Within r²SCAN, monoclinic Nb4CN (C2/m, #12) is found to have an average distance from the Nb site to its 3 nearest neighbors of 2.184 Å.

Within GGA-PBEsol, cubic GaMo6Si (Pm-3, #200) is found to have a Voigt-Reuss-Hill Poisson ratio ν_VRH of 0.276, an isotropic aggregate V_P of 6.772 km s⁻¹, an isotropic aggregate V_S of 3.767 km s⁻¹ and a Θ_D (elastic) of 511.3 K.

Within HSE, tetragonal ordered Mg0.5Zn0.5S (I41/amd, #141) is found to have a theoretical bandgap of 2.03 eV.

Within PET-OMat-S (machine-learned potential), orthorhombic AlB2PAs2 (Imm2, #44) (+2.4% uniaxial strain along [010]) is found to have a strain energy E_s of 5.643 meV/atom and a uniaxial stress (tension positive) of 4.658 GPa.